At the LDA level, a sheet of TiAsS4 in P2/m (2 layers) shows an average DOS within approximately ±0.2 eV of the Fermi level of 0.427 states/eV per atom.

At the PBEsol level, a (100)-oriented Mo<sub>4</sub>NbTa<sub>2</sub>W<sub>2</sub> surface in #12 (film thickness 12.8 Å) shows an average DOS within approximately ±0.2 eV of the Fermi level of 0.747 states/eV per atom.

According to PBEsol, a (11-20)-oriented LaPdSi surface in #194 (film thickness 6.3 Å) has an average DOS within approximately ±0.2 eV of the Fermi level of 1.076 states/eV per atom.

At the HSE06 level, the (11-20) surface of TiIr2RhAl4 in R-3m (10.7 Å film) (remark: not the ground state) shows an average DOS within approximately ±0.2 eV of the Fermi level of 0.266 states/eV per atom, a spin polarisation near the Fermi level of -1.33 % and a largest local spin magnetic moment μ<sub>spin</sub> of 1.264 μB.

According to PBEsol, a (11-20)-oriented AgAlZr surface in #187 (film thickness 9.0 Å) has an average DOS within approximately ±0.2 eV of the Fermi level of 0.920 states/eV per atom.

According to HSEsol, Hf2Sb in I4/mmm has an average DOS within approximately ±0.2 eV of the Fermi level of 0.666 states/eV per atom and an average band velocity magnitude at E<sub>F</sub> of 3.519 10⁵ m/s.

At the r2SCAN level, a (100)-oriented slab of Ni<sub>5</sub>Pd<sub>7</sub> (ca. 11 Å thick, outermost nickel exchanged for gold) shows an average DOS within approximately ±0.2 eV of the Fermi level of 0.759 states/eV per atom, a spin polarisation near the Fermi level of -52.57 % and a largest local spin magnetic moment μ<sub>spin</sub> of 1.148 μB.

According to WC, the (11-20) surface of Sr2NiCu3Si2 in P3m1 (10.2 Å film) has an average DOS within approximately ±0.2 eV of the Fermi level of 0.496 states/eV per atom.

According to SCAN+rVV10, a (11-20)-oriented slab of Ni<sub>2</sub>Pt<sub>7</sub> (≈7-Å-thick layer, film plane {211} in the underlying cubic frame) has an average DOS within approximately ±0.2 eV of the Fermi level of 0.919 states/eV per atom, a spin polarisation near the Fermi level of -19.07 % and a largest local spin magnetic moment μ<sub>spin</sub> of 1.319 μB.

At the BLYP level, a (001)-oriented CaNbO<sub>3</sub> surface in #62 (film thickness 5.5 Å) shows an average DOS within approximately ±0.2 eV of the Fermi level of 0.404 states/eV per atom.

According to r2SCAN+rVV10, the (110) surface of La2Fe2P2N in C2/m (3.5 Å film) has an average DOS within approximately ±0.2 eV of the Fermi level of 0.669 states/eV per atom.

According to SCAN+rVV10, the (100) surface of SrMgPdGe2 in I-4m2 (8.6 Å film) (remark: doubtful) has an average DOS within approximately ±0.2 eV of the Fermi level of 0.459 states/eV per atom.

According to PBEsol, a (100)-oriented GeNNiSr surface in #129 (film thickness 5.6 Å) (remark: doubtful) has an average DOS within approximately ±0.2 eV of the Fermi level of 0.473 states/eV per atom.

According to rev-vdW-DF2, a freestanding sheet of C<sub>12</sub>Ca in #191 (number of layers: 2) has an average DOS within approximately ±0.2 eV of the Fermi level of 0.193 states/eV per atom.

At the optB88-vdW level, a (111)-oriented Al<sub>2</sub>BRh<sub>6</sub> surface in #225 (film thickness 9.0 Å) (remark: doubtful) shows an average DOS within approximately ±0.2 eV of the Fermi level of 0.704 states/eV per atom.

At the HSE06 level, a (010)-oriented AlGeSc surface in #63 (film thickness 9.8 Å) shows an average DOS within approximately ±0.2 eV of the Fermi level of 0.233 states/eV per atom.

According to r2SCAN, the (11-20) surface of Cu2SnP2 in P-3m1 (7.6 Å film) has an average DOS within approximately ±0.2 eV of the Fermi level of 0.460 states/eV per atom.

According to LDA, a (100)-oriented Rh<sub>2</sub>SnY surface in #139 (film thickness 6.7 Å) (remark: doubtful) has an average DOS within approximately ±0.2 eV of the Fermi level of 0.646 states/eV per atom.

At the v2-sregTM level, a (110)-oriented CdZr surface in #129 (film thickness 6.5 Å) shows an average DOS within approximately ±0.2 eV of the Fermi level of 1.362 states/eV per atom.

According to r2SCAN+SOC, Ag<sub>5</sub>Zr in #12 has an average DOS within approximately ±0.2 eV of the Fermi level of 0.455 states/eV per atom.

According to SCAN+rVV10, a (100)-oriented InPSr surface in #62 (film thickness 7.4 Å) has an average DOS within approximately ±0.2 eV of the Fermi level of 0.362 states/eV per atom.

According to PBEsol, a (110)-oriented CaZn<sub>5</sub>Zr<sub>4</sub> surface in #123 (film thickness 7.1 Å) has an average DOS within approximately ±0.2 eV of the Fermi level of 1.004 states/eV per atom.

At the HSE06 level, a (100)-oriented Al<sub>2</sub>IrTi surface in #119 (film thickness 11.7 Å) shows an average DOS within approximately ±0.2 eV of the Fermi level of 0.347 states/eV per atom.

At the PBEsol+U+SOC level, B<sub>2</sub>GdRu<sub>2</sub> in #70 shows an average DOS within approximately ±0.2 eV of the Fermi level of 0.396 states/eV per atom, a largest local spin magnetic moment μ<sub>spin</sub> of 6.864 μB and a maximum absolute m<sub>orb</sub> over all atomic sites of 0.002 μB.

At the r2SCAN+rVV10 level, a freestanding sheet of CoCr<sub>3</sub>Te<sub>8</sub> in #12 (number of layers: 1) shows an average DOS within approximately ±0.2 eV of the Fermi level of 0.492 states/eV per atom, a spin polarisation near the Fermi level of 15.74 % and a largest local spin magnetic moment μ<sub>spin</sub> of 3.006 μB.

At the SCAN+rVV10 level, Ba<sub>2</sub>IrO<sub>4</sub> in #139 shows an average DOS within approximately ±0.2 eV of the Fermi level of 0.498 states/eV per atom.

At the v2-sregTM level, a (010)-oriented HfNZr<sub>2</sub> surface in #71 (film thickness 8.8 Å) shows an average DOS within approximately ±0.2 eV of the Fermi level of 0.767 states/eV per atom.

At the r2SCAN level, Ir<sub>2</sub>Pt in #164 shows an average DOS within approximately ±0.2 eV of the Fermi level of 1.119 states/eV per atom and an average band velocity magnitude at E<sub>F</sub> of 5.013 10⁵ m/s.

At the TASK level, NbPd2 in Immm shows an average DOS within approximately ±0.2 eV of the Fermi level of 0.554 states/eV per atom and an average band velocity magnitude at E<sub>F</sub> of 6.059 10⁵ m/s.

At the PBEsol level, a (101)-oriented AsSTh surface in #129 (film thickness 3.6 Å) shows an average DOS within approximately ±0.2 eV of the Fermi level of 0.904 states/eV per atom.

At the HSE12s level, a (001)-oriented Nb<sub>10</sub>Ta surface in #12 (film thickness 14.1 Å) shows an average DOS within approximately ±0.2 eV of the Fermi level of 0.928 states/eV per atom.

At the r2SCAN+SOC level, the (100) surface of MgRuGa in Amm2 (10.5 Å film) shows an average DOS within approximately ±0.2 eV of the Fermi level of 0.505 states/eV per atom.